crystal, symmetry, case, method, result
ordered K0.5Na0.5CaH3, Pmc21, "ion: Na, by: vacancy", the learned potential PET-MAD (on structures that it relaxed and DFT didn't), sodium vacancy migration energy Em (machine-learning interatomic potential) 0.61 eV
NaGe2N3, Cmc21, "ion: Na, by: vacancy", the learned potential PET-MAD (on structures that it relaxed and DFT didn't), sodium vacancy migration energy Em (machine-learning interatomic potential) 0.60 eV; Em(V_Na) for 3D percolation (MLIP) 7.00 eV
Na3AsOS3, R3m, "ion: Na, by: vacancy", the learned potential PET-MAD (on structures that it relaxed and DFT didn't), sodium vacancy migration energy Em (machine-learning interatomic potential) 0.15 eV; Em(V_Na) for 3D percolation (MLIP) 0.15 eV
thenardite (sodium sulfate), Fddd, "ion: Na, by: vacancy", the learned potential PET-MAD (on structures that it relaxed and DFT didn't), sodium vacancy migration energy Em (machine-learning interatomic potential) 0.10 eV; Em(V_Na) for 3D percolation (MLIP) 0.83 eV